- SrZn₂Sb₂ in P-3m1, Ge incorporated on the Sb sublattice, on 1 of 12 sublattice sites: r2SCAN substitutional energy 0.8 eV